Simulation summary

We ran r2SCAN on Y4RuIn2 (C2/m) and found that its electric field gradient Vzz at Ru is -11.5 ×10²¹ V/m², its ruthenium electric field gradient (EFG) asymmetry parameter is 0.45, its Ru quadrupolar coupling magnitude is 128 MHz, its Ru NQR frequency ν_NQR (highest line) is 36.9 MHz, its electric field gradient Vzz at In is 11.0 ×10²¹ V/m² and its indium electric field gradient (EFG) asymmetry parameter is 0.36. When the Hf-Pd-Al compound HfPdAl (Pnma) is calculated with r2SCAN, the Fermi-level density of states is 0.56 per eV per atom.